DFT results

| Crystal | Space group | Theory | Result |
|---|---|---|---|
| trigonal Eu2SrI6 | P-31m | r2SCAN+rVV10 | sizes of spin moments (with spin-orbit coupling, Eu) 6.91 μB; net spin moment (with spin-orbit coupling) 13.96 μB per formula unit |
| tetragonal NiSr2TeO6 | I4/m | r2SCAN+U | sizes of spin moments (with spin-orbit coupling, Ni) 1.71 μB |
| hexagonal Fe2La2I | P63/mmc | r2SCAN+rVV10 | sizes of spin moments (with spin-orbit coupling, Fe) 2.33 μB |
| rhombohedral Co2BiCsBr8 | R-3 | r2SCAN+U+rVV10 | sizes of spin moments (with spin-orbit coupling, Co) 2.57 μB |
| tetragonal Fe2Ba3O5Te | P4/mmm | DFT-r2SCAN | sizes of spin moments (with spin-orbit coupling, Fe) 3.58 μB |
| cubic TaMnBa2S6 | Fm-3m | DFT-r2SCAN | sizes of spin moments (with spin-orbit coupling, Mn) 3.83 μB |
| K2FeIrO6 | Fm-3m | r2SCAN+U | sizes of spin moments (with spin-orbit coupling, Fe) 3.91 μB; sizes of spin moments (with spin-orbit coupling, Ir) 0.49 μB |
| monoclinic IrRb4O4 | C2/m | DFT-r2SCAN | sizes of spin moments (with spin-orbit coupling, Ir) 1.12 μB; sizes of spin moments (with spin-orbit coupling, O) 0.26 μB |
| orthorhombic CoHf3C | Cmcm | DFT-r2SCAN | sizes of spin moments (with spin-orbit coupling, Co) 0.93 μB |
| Li2PuF8 | I4/mmm | r2SCAN+U | sizes of spin moments (with spin-orbit coupling, Pu) 1.93 μB; net spin moment (with spin-orbit coupling) 1.92 μB per formula unit |
| hexagonal TiCsAt3 | P63/mmc | r2SCAN+rVV10 | sizes of spin moments (with spin-orbit coupling, Ti) 1.61 μB |
| monoclinic NpCu2Br6 | P21/c | r2SCAN+rVV10 | sizes of spin moments (with spin-orbit coupling, Np) 2.88 μB |
| orthorhombic FeI3Br4 | Imm2 | r2SCAN+U+rVV10 | sizes of spin moments (with spin-orbit coupling, Fe) 3.83 μB |
| monoclinic MnK2I2Cl2 | C2/m | r2SCAN+U+rVV10 | sizes of spin moments (with spin-orbit coupling, Mn) 4.37 μB |
| monoclinic NiTl3Cl6 | P21/c | r2SCAN+U+rVV10 | sizes of spin moments (with spin-orbit coupling, Ni) 1.56 μB; net spin moment (with spin-orbit coupling) 1.13 μB per formula unit |
| rhombohedral HfMnF6 | R-3 | r2SCAN+U | sizes of spin moments (with spin-orbit coupling, Mn) 4.28 μB |
| orthorhombic Pt2Rh3Mn3 | Cmmm | DFT-r2SCAN | sizes of spin moments (with spin-orbit coupling, Mn) 3.86 μB |
| trigonal UFr2Cl6 | P-3m1 | r2SCAN+U | sizes of spin moments (with spin-orbit coupling, U) 1.77 μB; net spin moment (with spin-orbit coupling) 1.90 μB per formula unit |
| triclinic SnNpLi2Br8 | P-1 | r2SCAN+rVV10 | sizes of spin moments (with spin-orbit coupling, Np) 2.82 μB; net spin moment (with spin-orbit coupling) 2.88 μB per formula unit |
| Ca2EuI6 | C2/m | r2SCAN+rVV10 | sizes of spin moments (with spin-orbit coupling, Eu) 6.90 μB; net spin moment (with spin-orbit coupling) 6.98 μB per formula unit |
| cubic PuP2H8Cl6 | Fm-3m | r2SCAN+rVV10 | sizes of spin moments (with spin-orbit coupling, Pu) 3.67 μB |
| tetragonal WCuBa2O6 | I4/mmm | DFT-r2SCAN | sizes of spin moments (with spin-orbit coupling, Cu) 0.68 μB |
| monoclinic Nb2TaFeSe10 | Pm | r2SCAN+rVV10 | sizes of spin moments (with spin-orbit coupling, Fe) 2.74 μB; sizes of spin moments (with spin-orbit coupling, Ta) 0.22 μB; net spin moment (with spin-orbit coupling) 2.44 μB per formula unit |
| tetragonal PtRhFe6 | P4/mmm | DFT-r2SCAN | sizes of spin moments (with spin-orbit coupling, Rh) 1.01 μB; sizes of spin moments (with spin-orbit coupling, Pt) 0.56 μB; net spin moment (with spin-orbit coupling) 19.08 μB per formula unit |
| orthorhombic Ir4MnV3 | Cmmm | DFT-r2SCAN | sizes of spin moments (with spin-orbit coupling, Mn) 3.27 μB; net spin moment (with spin-orbit coupling) 0.61 μB per formula unit |
| FeNiIrGa | F-43m | DFT-r2SCAN | sizes of spin moments (with spin-orbit coupling, Fe) 3.22 μB; sizes of spin moments (with spin-orbit coupling, Ni) 0.52 μB; sizes of spin moments (with spin-orbit coupling, Ir) 0.45 μB; net spin moment (with spin-orbit coupling) 4.12 μB per formula unit |
| tetragonal VCs4Te4 | P42/nmc | r2SCAN+rVV10 | sizes of spin moments (with spin-orbit coupling, V) 1.22 μB; net spin moment (with spin-orbit coupling) 1.02 μB per formula unit |
| monoclinic CoHgTlCl5 | C2/c | r2SCAN+U+rVV10 | sizes of spin moments (with spin-orbit coupling, Co) 2.58 μB |
| Ra2Cu2CmNbO8 | P4/mmm | r2SCAN+U | sizes of spin moments (with spin-orbit coupling, Cu) 0.58 μB; sizes of spin moments (with spin-orbit coupling, Cm) 6.32 μB |
| tetragonal PaCaLi2Se4 | I-4m2 | DFT-r2SCAN | sizes of spin moments (with spin-orbit coupling, Pa) 0.90 μB |
| orthorhombic NpZnPb2S5 | Cmc21 | DFT-r2SCAN | sizes of spin moments (with spin-orbit coupling, Np) 2.78 μB; net spin moment (with spin-orbit coupling) 2.87 μB per formula unit |
| trigonal IrScFeO6 | P-31c | r2SCAN+U | sizes of spin moments (with spin-orbit coupling, Fe) 3.97 μB; sizes of spin moments (with spin-orbit coupling, Ir) 0.94 μB; net spin moment (with spin-orbit coupling) 2.18 μB per formula unit |